Calculated properties

The complex formed by a B atom occupying a Ga lattice site and the F interstitial (B_Ga–F_i) in hexagonal GaN (defect charge -1, point group C3v) was studied in HSE06 at r2SCAN's lattice, where its bond length r(B–F) in the defect centre equals 1.362 Å.